Relaxed structures from a DFT study of the reaction WO2* → WO* + O* on Si-terminated tetragonal WSi2(112) precovered with 16.9 Si per nm²

They can include metastable forms and reference structures, such as a clean host or a free molecule. Learned potentials proposed many of the starting structures, and made any amorphous part.

A slab (Si81W24), relaxed in rev-vdW-DF2 with the first 48 atoms held:
105
Lattice="12.8777 0 0 -3.2607 9.6582 0 0 0 25" pbc="T T F"
Si 3.079 3.092 6
Si 9.518 3.092 6
Si -0.154 6.311 6
Si 6.285 6.311 6
Si 3.051 9.531 6
Si 9.49 9.531 6
Si 5.51 2.3 6.67
Si 11.949 2.3 6.67
Si 2.276 5.519 6.67
Si 8.715 5.519 6.67
Si -0.957 8.739 6.67
Si 5.482 8.739 6.67
W 1.479 1.485 7.322
W 7.918 1.485 7.322
W 4.685 4.705 7.322
W 11.124 4.705 7.322
W 1.451 7.924 7.322
W 7.89 7.924 7.322
Si 3.887 0.671 7.973
Si 10.326 0.671 7.973
Si 0.654 3.89 7.973
Si 7.093 3.89 7.973
Si 3.86 7.109 7.973
Si 10.299 7.109 7.973
Si 3.085 3.098 8.643
Si 9.524 3.098 8.643
Si -0.148 6.317 8.643
Si 6.29 6.317 8.643
Si 3.057 9.537 8.643
Si 9.496 9.537 8.643
W 5.493 2.283 9.294
W 11.932 2.283 9.294
W 2.26 5.503 9.294
W 8.699 5.503 9.294
W -0.973 8.722 9.294
W 5.465 8.722 9.294
Si 1.462 1.468 9.946
Si 7.901 1.468 9.946
Si 4.668 4.688 9.946
Si 11.107 4.688 9.946
Si 1.435 7.907 9.946
Si 7.874 7.907 9.946
Si 3.893 0.676 10.616
Si 10.332 0.676 10.616
Si 0.66 3.896 10.616
Si 7.099 3.896 10.616
Si 3.866 7.115 10.616
Si 10.304 7.115 10.616
W 3.075 3.097 11.289
W 9.522 3.084 11.3
W -0.171 6.308 11.278
W 6.281 6.312 11.303
W 3.048 9.521 11.339
W 9.479 9.529 11.286
Si 11.927 2.298 11.927
Si 2.272 5.5 11.911
Si 8.715 5.502 11.924
Si -0.989 8.742 11.905
Si 5.487 8.742 11.921
Si 5.513 2.262 11.995
Si 11.15 4.672 12.534
Si 1.451 1.482 12.646
Si 4.681 4.735 12.568
Si 7.86 7.93 12.617
Si 7.87 1.483 12.715
Si 1.429 7.911 12.662
W 3.809 0.642 13.224
W 0.664 3.946 13.239
W 7.159 3.934 13.216
W 3.874 7.146 13.224
W 10.359 0.673 13.258
W 10.344 7.101 13.293
Si 3.287 3.056 13.789
Si -0.166 6.265 13.808
Si 9.562 3.08 13.908
Si 6.148 6.222 13.932
Si 9.505 9.52 13.851
Si 2.956 9.482 13.961
Si 8.349 6.071 14.542
Si 5.214 9.121 14.532
Si -0.485 2.076 14.57
Si 2.087 6.021 14.569
Si -0.608 8.486 14.672
Si 5.416 3.409 14.896
Si 10.564 5.077 14.989
Si 2.689 1.252 15.538
Si 1.942 3.524 15.641
Si 7.543 9.166 15.595
Si 7.904 3.393 15.724
Si 4.453 6.611 15.679
Si 9.69 7.984 15.779
Si 4.923 0.513 15.894
Si -0.282 4.364 15.968
Si 9.999 1.77 16.104
Si 8.813 5.45 16.823
Si 1.088 6.211 16.753
Si 5.624 8.341 16.866
Si 0.355 8.408 16.881
Si 6.47 1.909 17.028
Si -0.705 2.201 16.957
Si 3.151 5.066 16.972
Si 6.522 6.07 17.068
Si -1.801 9.517 17.094
Si 5.294 4.017 17.246
Si 8.505 0.869 17.742
